{"formula": "Si–N bond cleavage by OH⁻ at Si(NH2)2-NH in the Si(NH2)2NH(SiH2NH) ring (silicon nitride cluster model) in aqueous solution", "case": "3 additional explicit H₂O, etchant at 1 mol L⁻¹, associative reaction path", "xc": "ωB97M-V/C-PCM//B3LYP-D4", "remark": "this method missed its lab check; the change with temperature is unreliable; ωB97M-V's Si-N barriers are far below those from measured etch rates", "log₁₀(k_TST/s⁻¹) per bond (80 °C, [etchant] = 1 M)": 3.4}
{"formula": "single O atom inserted into amorphous WN", "case": "mean over cells, most stable site half filled in equilibrium with ideal triplet O2 gas", "xc": "DFT (r2SCAN)", "remark": "not checked against measurements; the glass itself settled at a site, which makes this unsure; a learned potential made the glass", "log10 of the gas pressure in bar at 25 °C": -78.8, "log10 of the gas pressure in bar at 100 °C": -61.0, "log10 of the gas pressure in bar at 400 °C": -29.5}